First-principles data

crystal & system & theory & remark & shortest bond between an Ir atom of the adsorbate and an Ir atom of the surface [Å] & nearest surface Ir distance from adsorbate Cl [Å] & longest iridium-chlorine bond length in the adsorbate [Å] \\
\hline
IrCl3 adsorbed on the Ir(111) surface precovered with 9.7 × 10^14 O atoms/cm² & 1.03 nm² cell & rev-vdW-DF2 & the layer rearranges into a higher form than its reference, and a lower one may exist; the search may have missed a lower arrangement of the layer & 2.61 & 2.38 & 2.31 \\